Computed values

crystal	case	theory	remark	thermochemical reaction threshold ΔE(0 K) [eV]
ion-pair production in the gas phase (e + BHI2 → BHI⁺ + I⁻ + e)	-	B2GP-PLYP-D3(BJ)//ωB97X-D3(BJ)	not checked against measurements	7.82
dissociative ionization of gaseous CHF=CH to C2HF⁺ + H + 2e⁻ by electron impact	parent molecule: 2-fluorovinyl radical	r2SCAN-D4//ωB97X-D3(BJ)	not checked against measurements	13.16
the gas-phase dissociative ionization e⁻ + MeOCH2CH2OMe → CH3OCH2CH2OCH2 + H⁺ + 2 e⁻	parent molecule: 1,2-dimethoxyethane	CCSD(T)//ωB97X-D3(BJ)	-	17.70
BCl2⁻ formation from gaseous BCl2(PH3) by electron-induced dipolar dissociation with loss of PH3⁺	-	B2GP-PLYP-D3(BJ)//ωB97X-D3(BJ)	not checked against measurements	9.32
gas-phase dissociative ionization e⁻ + Zn(NHMe) → Zn⁺ + NHMe + 2 e⁻	-	ωB97M-V//ωB97X-D3(BJ)	not checked against measurements	10.04
gas-phase dissociative ionization e⁻ + Hdmamp → CH3C(CH2)(CH3)OH⁺ (rearranged) + NMe2 + 2 e⁻	parent molecule: 1-dimethylamino-2-methyl-2-propanol	B2GP-PLYP-D3(BJ)//ωB97X-D3(BJ)	this method's mean absolute error is over its lab check's limit	9.12
reaction MnBr(CO)4(g) + e⁻ → Mn(CO)4⁺(g) + Br(g) + 2e⁻	-	r2SCAN-D4//ωB97X-D3(BJ)	not checked against measurements; a ground state's spin is unsure	11.25
the gas-phase dissociative ionization e⁻ + IrF3Cl → IrF3 + Cl⁺ + 2 e⁻	-	PBE0-D3(BJ)//ωB97X-D3(BJ)	not checked against measurements	15.99
reaction SiOF(OH)(g) + e⁻ → SiF(OH)⁺(g) + O(g) + 2e⁻	-	ωB97M-V//ωB97X-D3(BJ)	not checked against measurements	15.27
capture of a free electron by vapor-phase AlCl3(PH3) with dissociation to AlCl3⁻ + PH3	-	ωB97M-V//ωB97X-D3(BJ)	not checked against measurements	-0.51
gas-phase dissociative ionization e⁻ + AlH2(nBu) → AlH(nBu) + H⁺ + 2 e⁻	-	CCSD(T)//ωB97X-D3(BJ)	not checked against measurements	17.22
reaction SbF2(g) + e⁻ → SbF(g) + F⁻(g)	-	r2SCAN-D4//ωB97X-D3(BJ)	not checked against measurements	1.25